Simulation summary

[DFT (r2SCAN)] Ac3NpP2N8 (P-3m1): separation of the two highest valence bands in the VBM spin channel = 0.53 eV
[r²SCAN+U+rVV10] Fe2ZrI8 (C2/m, no. 12): separation of the two highest valence bands in the VBM spin channel = 0.00 eV
[r²SCAN+rVV10] C6H7ClCoN2O3 (P21/c): separation of the two highest valence bands in the VBM spin channel = 0.00 eV
[r²SCAN+rVV10] Na2HoPuTe4 (P2/m, no. 10): separation of the two highest valence bands in the VBM spin channel = 0.13 eV
[DFT (r2SCAN)] Li8RhO6 (R-3, no. 148): separation of the two highest valence bands in the VBM spin channel = 0.09 eV
[r²SCAN+rVV10] Cs2Y2PuS6 (C2/m, no. 12): separation of the two highest valence bands in the VBM spin channel = 0.25 eV
[DFT (r2SCAN)] GdAg2InO4 (P-3m1, no. 164): separation of the two highest valence bands in the VBM spin channel = 0.00 eV
[r²SCAN+U] Sr2CeMnO6 (P2_1/c, no. 14): separation of the two highest valence bands in the VBM spin channel = 0.00 eV